First-principles data

We ran DFT-HSE06 on magnesium orthogermanate (No. 74) and found that its theoretical band-gap energy is 4.9 eV. When Mg2GeO4 (spinel, Fd-3m) is measured, the optical gap is 5.1 eV (film, spectroscopic ellipsometry).
When GaCu$_{4}$Ni$_{15}$ (No. 123) is calculated with DFT-r2SCAN, the ΔE$_{f}$ is 0.0 eV per atom.